Computed values

With hybrid DFT (HSE06), we obtain for a pair made of an In-for-Zn substitution and a N-for-O substitution (In_Zn–N_O) in wurtzite zinc(II) oxide [No. 186] (charge-state-specific ground-state geometry) (remark: not checked against measurements) a formation energy relative to the unstrained crystal at -1.5% hydrostatic volume strain, charge +1, Fermi energy at the valence band edge of 134 meV, a formation energy relative to the unstrained crystal at +1.5% hydrostatic volume strain, charge +1, Fermi energy at the valence band edge of -131 meV, an E_form(ε_biax = +2%) − E_form(ε_biax = 0), (001) plane, q = +1, EF = EV of -317 meV, an E_form(ε = -1%) − E_form(ε = 0), uniaxial σ ∥ [100], q = +1, EF = EV, lowest-energy orientation of 58 meV and an E_form(ε = +1%) − E_form(ε = 0), uniaxial σ ∥ [100], q = +1, EF = EV, lowest-energy orientation of -33 meV.

With hybrid DFT (HSE06), we obtain for Ca on Y's site next to Hf on Y's site in cubic Y2O3 [Ia-3] (in its lowest form at each charge) (remark: the supercell may bias an open shell's anisotropy; unreliable, as a carrier is only weakly bound; not checked against measurements) a formation energy relative to the unstrained crystal at -1.5% hydrostatic volume strain, charge -1, Fermi energy at the valence band edge of -37 meV, a formation energy relative to the unstrained crystal at +1.5% hydrostatic volume strain, charge -1, Fermi energy at the valence band edge of 32 meV, a strain-induced change in formation energy of the defect in charge state -1 with the Fermi level at the valence band maximum, most favourable orientation, (001) biaxial strain of -2% of -92 meV, a strain-induced change in formation energy of the defect in charge state -1 with the Fermi level at the valence band maximum, most favourable orientation, (001) biaxial strain of +2% of -15 meV, an E_form(ε = -1%) − E_form(ε = 0), uniaxial σ ∥ [110], q = -1, EF = EV, lowest-energy orientation of -31 meV and an E_form(ε = +1%) − E_form(ε = 0), uniaxial σ ∥ [110], q = -1, EF = EV, lowest-energy orientation of -14 meV.

With hybrid DFT (HSE06), we obtain for a pair made of a Mg-for-Hf substitution and a Si-for-Hf substitution (Mg_Hf–Si_Hf) in HfZrO4 (HZO) [No. 7] (ordered phase of the alloy, minimum-energy defect configuration at each q) (remark: not checked against measurements) a formation energy relative to the unstrained crystal at -1.5% hydrostatic volume strain, charge -2, Fermi energy at the valence band edge of 142 meV, a formation energy relative to the unstrained crystal at +1.5% hydrostatic volume strain, charge -2, Fermi energy at the valence band edge of -147 meV, an E_form(ε_biax = -2%) − E_form(ε_biax = 0), (001) plane, q = -2, EF = EV of 202 meV, an E_form(ε_biax = +2%) − E_form(ε_biax = 0), (001) plane, q = -2, EF = EV of -363 meV, a change in defect formation energy at -1% strain under uniaxial stress along [100], charge state -2, Fermi level at the VBM of 22 meV and a change in defect formation energy at +1% strain under uniaxial stress along [100], charge state -2, Fermi level at the VBM of -43 meV.

Calculations on a pair made of a C-for-Al substitution and a Hf-for-Al substitution (C_Al–Hf_Al) in sapphire (aluminum oxide) (charge-state-specific ground-state geometry) with hybrid DFT (HSE06) (remark: not checked against measurements) yield a formation energy relative to the unstrained crystal at -1.5% hydrostatic volume strain, charge +2, Fermi energy at the valence band edge of 320 meV, a formation energy relative to the unstrained crystal at +1.5% hydrostatic volume strain, charge +2, Fermi energy at the valence band edge of -319 meV, an E_form(ε_biax = -2%) − E_form(ε_biax = 0), (001) plane, q = +2, EF = EV of 619 meV, an E_form(ε_biax = +2%) − E_form(ε_biax = 0), (001) plane, q = +2, EF = EV of -221 meV, a change in defect formation energy at -1% strain under uniaxial stress along [100], charge state +2, Fermi level at the VBM of 110 meV and a change in defect formation energy at +1% strain under uniaxial stress along [100], charge state +2, Fermi level at the VBM of -36 meV.

Calculations on a pair made of a C-for-O substitution and a Hf-for-Ga substitution (C_O–Hf_Ga) in β-gallium(III) oxide (charge-state-specific ground-state geometry) with hybrid DFT (HSE06) (remark: the pair may not be bound; not checked against measurements) yield a formation energy relative to the unstrained crystal at -1.5% hydrostatic volume strain, charge +1, Fermi energy at the valence band edge of 200 meV, a formation energy relative to the unstrained crystal at +1.5% hydrostatic volume strain, charge +1, Fermi energy at the valence band edge of -197 meV, an E_form(ε_biax = -2%) − E_form(ε_biax = 0), (001) plane, q = +1, EF = EV of 761 meV, an E_form(ε_biax = +2%) − E_form(ε_biax = 0), (001) plane, q = +1, EF = EV of -605 meV, a change in defect formation energy at -1% strain under uniaxial stress along [100], charge state +1, Fermi level at the VBM of 140 meV and a change in defect formation energy at +1% strain under uniaxial stress along [100], charge state +1, Fermi level at the VBM of -131 meV.

Calculations on Lu on Hf's site next to interstitial Cu in monoclinic HfO2 [P21/c] (in its lowest form at each charge) with hybrid DFT (HSE06) (remark: not checked against measurements) yield a formation energy relative to the unstrained crystal at -1.5% hydrostatic volume strain, charge +2, Fermi energy at the valence band edge of 221 meV, a formation energy relative to the unstrained crystal at +1.5% hydrostatic volume strain, charge +2, Fermi energy at the valence band edge of -247 meV, an E_form(ε_biax = -2%) − E_form(ε_biax = 0), (001) plane, q = +2, EF = EV of 414 meV, an E_form(ε_biax = +2%) − E_form(ε_biax = 0), (001) plane, q = +2, EF = EV of -481 meV, a change in defect formation energy at -1% strain under uniaxial stress along [100], charge state +2, Fermi level at the VBM of 94 meV and a change in defect formation energy at +1% strain under uniaxial stress along [100], charge state +2, Fermi level at the VBM of -102 meV.

With hybrid DFT (HSE06), we obtain for a pair made of O on a lattice site and Sn on a lattice site (O_C–Sn_C) in cubic diamond (carbon) (charge-state-specific ground-state geometry) a formation energy relative to the unstrained crystal at -1.5% hydrostatic volume strain, charge +1, Fermi energy at the valence band edge of 800 meV, a formation energy relative to the unstrained crystal at +1.5% hydrostatic volume strain, charge +1, Fermi energy at the valence band edge of -783 meV, a strain-induced change in formation energy of the defect in charge state +1 with the Fermi level at the valence band maximum, most favourable orientation, (001) biaxial strain of -2% of 1635 meV, a strain-induced change in formation energy of the defect in charge state +1 with the Fermi level at the valence band maximum, most favourable orientation, (001) biaxial strain of +2% of -1759 meV, an E_form(ε = -1%) − E_form(ε = 0), uniaxial σ ∥ [110], q = +1, EF = EV, lowest-energy orientation of 360 meV and an E_form(ε = +1%) − E_form(ε = 0), uniaxial σ ∥ [110], q = +1, EF = EV, lowest-energy orientation of -540 meV.

With hybrid DFT (HSE06), we obtain for a sulfur–zinc divacancy (V_S–V_Zn) in zinc-blende ZnS (charge-state-specific ground-state geometry) (remark: not checked against measurements) a formation energy relative to the unstrained crystal at -1.5% hydrostatic volume strain, charge -2, Fermi energy at the valence band edge of -219 meV, a formation energy relative to the unstrained crystal at +1.5% hydrostatic volume strain, charge -2, Fermi energy at the valence band edge of 186 meV, a strain-induced change in formation energy of the defect in charge state -2 with the Fermi level at the valence band maximum, most favourable orientation, (001) biaxial strain of -2% of -376 meV, a strain-induced change in formation energy of the defect in charge state -2 with the Fermi level at the valence band maximum, most favourable orientation, (001) biaxial strain of +2% of -6 meV, an E_form(ε = -1%) − E_form(ε = 0), uniaxial σ ∥ [110], q = -2, EF = EV, lowest-energy orientation of -167 meV and an E_form(ε = +1%) − E_form(ε = 0), uniaxial σ ∥ [110], q = -2, EF = EV, lowest-energy orientation of -20 meV.

Calculations on Hf on Al's site next to interstitial N in wurtzite AlN [P63mc] (in its lowest form at each charge) with hybrid DFT (HSE06) (remark: not checked against measurements) yield a change in defect formation energy at -1.5% volumetric strain under hydrostatic deformation, charge state 0 of 342 meV, a change in defect formation energy at +1.5% volumetric strain under hydrostatic deformation, charge state 0 of -331 meV, a formation enthalpy change of the defect in charge state 0 with -2% equibiaxial strain in the (001) plane of 1035 meV, a formation enthalpy change of the defect in charge state 0 with +2% equibiaxial strain in the (001) plane of -965 meV, a ΔE_form (-1% strain, uniaxial stress ∥ [100], q = 0, most stable orientation) of 172 meV and a ΔE_form (+1% strain, uniaxial stress ∥ [100], q = 0, most stable orientation) of -182 meV.

Calculations on a pair made of a Sn-for-Si substitution and the Li interstitial (Sn_Si–Li_i) in alpha-quartz silicon dioxide (charge-state-specific ground-state geometry) with hybrid DFT (HSE06) (remark: the supercell may bias an open shell's anisotropy; not checked against measurements) yield a change in defect formation energy at -1.5% volumetric strain under hydrostatic deformation, charge state 0 of 109 meV, a change in defect formation energy at +1.5% volumetric strain under hydrostatic deformation, charge state 0 of -106 meV, a formation enthalpy change of the defect in charge state 0 with -2% equibiaxial strain in the (001) plane of 281 meV, a ΔE_form (-1% strain, uniaxial stress ∥ [100], q = 0, most stable orientation) of 36 meV and a ΔE_form (+1% strain, uniaxial stress ∥ [100], q = 0, most stable orientation) of -126 meV.

With hybrid DFT (HSE06), we obtain for a pair made of S on a lattice site and the O interstitial (S_Ge–O_i) in diamond-cubic germanium (charge-state-specific ground-state geometry) a change in defect formation energy at -1.5% volumetric strain under hydrostatic deformation, charge state 0 of 101 meV, a change in defect formation energy at +1.5% volumetric strain under hydrostatic deformation, charge state 0 of -105 meV, a change in defect formation energy at -2% biaxial strain in the (001) plane, most favorable orientation, charge state 0 of 121 meV, a change in defect formation energy at +2% biaxial strain in the (001) plane, most favorable orientation, charge state 0 of -228 meV, a ΔE_form (-1% strain, uniaxial stress ∥ [110], q = 0, most stable orientation) of -46 meV and a ΔE_form (+1% strain, uniaxial stress ∥ [110], q = 0, most stable orientation) of -141 meV.

Calculations on a pair made of a Sr-for-La substitution and a Zr-for-La substitution (Sr_La–Zr_La) in hexagonal lanthana [No. 164] (charge-state-specific ground-state geometry) with hybrid DFT (HSE06) (remark: not checked against measurements) yield a change in defect formation energy at -1.5% volumetric strain under hydrostatic deformation, charge state 0 of -60 meV, a change in defect formation energy at +1.5% volumetric strain under hydrostatic deformation, charge state 0 of 39 meV, a formation enthalpy change of the defect in charge state 0 with -2% equibiaxial strain in the (001) plane of -228 meV, a formation enthalpy change of the defect in charge state 0 with +2% equibiaxial strain in the (001) plane of 130 meV, a ΔE_form (-1% strain, uniaxial stress ∥ [100], q = 0, most stable orientation) of -43 meV and a ΔE_form (+1% strain, uniaxial stress ∥ [100], q = 0, most stable orientation) of -34 meV.

Calculations on a pair made of a La-for-Zr substitution and a vacancy on the O sublattice (La_Zr–V_O) in m-zirconium dioxide (charge-state-specific ground-state geometry) with hybrid DFT (HSE06) (remark: not checked against measurements) yield a formation energy relative to the unstrained crystal at -1.5% hydrostatic volume strain, charge -1, Fermi energy at the valence band edge of 174 meV, a formation energy relative to the unstrained crystal at +1.5% hydrostatic volume strain, charge -1, Fermi energy at the valence band edge of -172 meV, an E_form(ε_biax = -2%) − E_form(ε_biax = 0), (001) plane, q = -1, EF = EV of 398 meV, an E_form(ε_biax = +2%) − E_form(ε_biax = 0), (001) plane, q = -1, EF = EV of -380 meV, a change in defect formation energy at -1% strain under uniaxial stress along [100], charge state -1, Fermi level at the VBM of 72 meV and a change in defect formation energy at +1% strain under uniaxial stress along [100], charge state -1, Fermi level at the VBM of -80 meV.

With hybrid DFT (HSE06), we obtain for vanadium (V, which isn't a vacancy) on Ga's site in zinc-blende GaAs [F-43m] (in its lowest form at each charge) a formation energy relative to the unstrained crystal at -1.5% hydrostatic volume strain, charge -1, Fermi energy at the valence band edge of 32 meV, a strain-induced change in formation energy of the defect in charge state -1 with the Fermi level at the valence band maximum, most favourable orientation, (001) biaxial strain of -2% of -71 meV, an E_form(ε = -1%) − E_form(ε = 0), uniaxial σ ∥ [110], q = -1, EF = EV, lowest-energy orientation of -62 meV and an E_form(ε = +1%) − E_form(ε = 0), uniaxial σ ∥ [110], q = -1, EF = EV, lowest-energy orientation of -78 meV.

With hybrid DFT (HSE06), we obtain for Li on Ga's site next to S on N's site in wurtzite GaN [P63mc] (in its lowest form at each charge) (remark: not checked against measurements) a formation energy relative to the unstrained crystal at -1.5% hydrostatic volume strain, charge +1, Fermi energy at the valence band edge of 232 meV, a formation energy relative to the unstrained crystal at +1.5% hydrostatic volume strain, charge +1, Fermi energy at the valence band edge of -237 meV, an E_form(ε_biax = -2%) − E_form(ε_biax = 0), (001) plane, q = +1, EF = EV of 601 meV, an E_form(ε_biax = +2%) − E_form(ε_biax = 0), (001) plane, q = +1, EF = EV of -548 meV, an E_form(ε = -1%) − E_form(ε = 0), uniaxial σ ∥ [100], q = +1, EF = EV, lowest-energy orientation of 133 meV and an E_form(ε = +1%) − E_form(ε = 0), uniaxial σ ∥ [100], q = +1, EF = EV, lowest-energy orientation of -83 meV.